1. AgPbSeF (space group P4/nmm), neutral Se vacancy, 32-atom cell, from the pure elements: GGA-PBEsol formation energy 1.83 eV
2. MgRuAs (space group P-62m), (10-10) surface, 17.3 Å film: r²SCAN surface energy 1.46 J/m²
3. U<sub>2</sub>Ru<sub>2</sub>Sn(100) (space group P4/mbm), 7.5 Å thick: GGA-PBEsol density of states within about 0.2 eV of the Fermi level 2.169 states/eV per atom
4. Pd<sub>2</sub>BiTe<sub>3</sub> (space group P-3m1), Mo at the Bi position, 1 out of 6: SOGGA density of states within about 0.4 eV of the Fermi level 0.540 states/eV per atom